First-principles data

When Pb3SnSe3S [Cm] is calculated with r2SCAN+rVV10 (remark: doubtful: the gap is so narrow that the bands may be inverted), the mean electron mass is 0.12 m_e.
When monoclinic ScIn₂AlN₄ [P2/m] is calculated with MACE-MPA-0 (machine-learned potential), the shear modulus (Hill average) is 106.4 GPa, the Young's modulus (Hill average) is 269.2 GPa, the Poisson's ratio (Hill average) is 0.265, the longitudinal speed of sound in a polycrystal is 7.189 km/s, the transverse speed of sound in a polycrystal is 4.066 km/s and the elastic Debye temperature is 595.9 K.